DFT results

Crystal; System; Theory; Remark; Result
SiOCH-like methylated a-SiO2 (2.8 Si-CH3/nm², 1.4 OH/nm²) after MoOF4 has reacted with surface O-H to give surface O-MoOF3 and release HF; reaction MoOF3* + H2 → MoHOF2* + HF, 1.45 nm² cell, gas at 10 Pa; transition-state theory on ωB97M-V//r2SCAN+rVV10; "not checked against measurements; one patch of a glass that a learned potential made; the reference surface relaxed to a lower form; the slab may have a lower form"; "Arrhenius activation energy of the reaction from the adsorbed state (250 °C) 1.60 eV; log10 of the rate constant of the reaction from the adsorbed state in s⁻¹ (250 °C) -4.2; log10 of the reverse rate constant in s⁻¹ (250 °C) 3.0; Arrhenius activation energy of desorption of the gaseous product (250 °C) 0.54 eV; log10 of the rate constant of desorption of the gaseous product in s⁻¹ (250 °C) 10.5; log10 of the reaction probability per collision (250 °C) -17.8"
bare TiN(100); "reaction AlMe3 → C3H8Al* + H* (by C-H scission, on the surface's metal atoms; AlMe3 = trimethylaluminium), 1.16 nm² cell, gas at 10 Pa"; transition-state theory on r2SCAN+rVV10; this method missed its lab check on sticking probabilities; "Arrhenius activation energy of the reaction from the adsorbed state (250 °C) 1.75 eV; log10 of the prefactor of the reaction from the adsorbed state in s⁻¹ (250 °C) 12.8; log10 of the rate constant of the reaction from the adsorbed state in s⁻¹ (250 °C) -4.1; log10 of the reverse rate constant in s⁻¹ (250 °C) 5.8; log10 of the reaction probability per collision (250 °C) -3.6"
bare Ru(0001) surface; "reaction Ru(PhEt)(Et-chd) → Ru(PhEt)* + Et-chd* (Ru(PhEt)(Et-chd) = (1-ethyl-1,4-cyclohexadiene)(ethylbenzene)ruthenium) at a full inhibitor layer of (dimethylamino)trimethylsilane (bound by SiMe3(NMe2) → SiC5H14N* + ½ H2; 1.9 per nm²), less one molecule per cell,, 1.57 nm² cell, gas at 10 Pa"; transition-state theory on rev-vdW-DF2//r2SCAN+rVV10; "not checked against measurements; from a constrained structure, not a true saddle; the inhibitors move aside, over an unknown barrier; with estimated vibrations"; "Arrhenius activation energy of the reaction from the adsorbed state (250 °C) 0.68 eV; log10 of the rate constant of the reaction from the adsorbed state in s⁻¹ (250 °C) 6.6; log10 of the reverse rate constant in s⁻¹ (250 °C) 6.9; log10 of the forward rate per site in s⁻¹, ignoring the reverse reaction (250 °C) 4.1"
amorphous HfO2 surface bearing 6.7 OH groups per nm²; "reaction [C6H5N]H* + Hf(NEtMe)4 → [C6H5N]Hf(NEtMe)3* + HNEtMe (Hf(NEtMe)4 = tetrakis(ethylmethylamido)hafnium) at a full inhibitor layer of aniline (bound by aniline + OH* → C6H6N* + H2O; 4.2 per nm²), less one molecule per cell,, 1.19 nm² cell, gas at 10 Pa"; transition-state theory on ωB97M-V//r2SCAN+rVV10; "not checked against measurements; crowded by its periodic images; one patch of a glass that a learned potential made; with estimated vibrations"; "Arrhenius activation energy of the reaction from the adsorbed state (250 °C) 1.15 eV; log10 of the rate constant of the reaction from the adsorbed state in s⁻¹ (250 °C) 1.9"
bare Mo(110) surface; "reaction PhCOOH → C7H5O2* + H* (by O-H scission; PhCOOH = benzoic acid), 1.12 nm² cell, gas at 10 Pa"; transition-state theory on rev-vdW-DF2//r2SCAN+rVV10; this method missed its lab check on sticking probabilities; "Arrhenius activation energy of the reaction from the adsorbed state (250 °C) 0.45 eV; log10 of the rate constant of the reaction from the adsorbed state in s⁻¹ (250 °C) 8.6; log10 of the reverse rate constant in s⁻¹ (250 °C) -0.6; log10 of the reaction probability per collision (250 °C) 0.0"
clean C54-TiSi2(001) surface; "reaction MoO2Cl2 → MoO2Cl* + Cl* at a full inhibitor layer of acetylacetone (enol) (bound by Hacac → C5H7O2* + H*; 2.6 per nm²), 1.57 nm² cell, gas at 10 Pa"; transition-state theory on rev-vdW-DF2//r2SCAN+rVV10; "not checked against measurements; from a constrained structure, not a true saddle; the adsorbed precursor is ionized, so this holds only at about one per cell; the inhibitors move aside, over an unknown barrier; the slab has a lower form; the top may be a constrained point on the way into the layer; with estimated vibrations"; "Arrhenius activation energy of the reaction from the adsorbed state (400 °C) 0.18 eV; log10 of the rate constant of the reaction from the adsorbed state in s⁻¹ (400 °C) 10.8; log10 of the forward rate per site in s⁻¹, ignoring the reverse reaction (400 °C) 3.8"
amorphous Si3N4 with 4.3×10¹⁴ cm⁻² NH2 and 4.3×10¹⁴ cm⁻² NH; "reaction [C2F3O2]* + Mo(CO)6 → [C2F3O2]Mo(CO)5* + CO at a full inhibitor layer of CF3COOH (bound by CF3COOH + NH2* → C2O2F3* + NH3; 3.4 per nm²), 1.16 nm² cell, gas at 10 Pa"; transition-state theory on rev-vdW-DF2//r2SCAN+rVV10; "not checked against measurements; its edge-sharing tetrahedra may be unusually reactive; one patch of a glass that a learned potential made; the slab has a lower form; with estimated vibrations"; "Arrhenius activation energy of the reaction from the adsorbed state (250 °C) 1.37 eV; log10 of the rate constant of the reaction from the adsorbed state in s⁻¹ (250 °C) -0.5; log10 of the reverse rate constant in s⁻¹ (250 °C) 10.3; log10 of the reaction probability per collision (250 °C) -14.2"
amorphous Al2O3 surface bearing 7.2 OH groups per nm²; "reaction [C6H6N]* + Mo(MeCp)(CO)2(NO) → [C6H6N]Mo(MeCp)(CO)(NO)* + CO (Mo(MeCp)(CO)2(NO) = dicarbonyl(methylcyclopentadienyl)(nitrosyl)molybdenum) at a full inhibitor layer of aniline (bound by aniline + OH* → C6H6N* + H2O; 4.5 per nm²), 1.11 nm² cell, gas at 10 Pa"; transition-state theory on optB88-vdW//r2SCAN+rVV10; "not checked against measurements; from a constrained structure, not a true saddle; one patch of a glass that a learned potential made; the slab has a lower form; with estimated vibrations"; "Arrhenius activation energy of the reaction from the adsorbed state (250 °C) 4.80 eV; log10 of the rate constant of the reaction from the adsorbed state in s⁻¹ (250 °C) -34.9; log10 of the reaction probability per collision (250 °C) -46.5"